Simulation summary

formula, case, functional, remark, "change in work function on coating (the step in the vacuum level, with no band bending) [eV]"
H–Si(111) (one H on each surface Si), "ordered monolayer of the alkene C12H7F17 (Si-H* + R-CH=CH2 → Si-CH2CH2R*, R = 1H,1H,2H,2H-perfluorodecyl), 2.23 molecules/nm², 2 per cell", BEEF-vdW on rev-vdW-DF2 geometries, this kind of calculation missed its lab check; such changes were mostly too negative, -0.11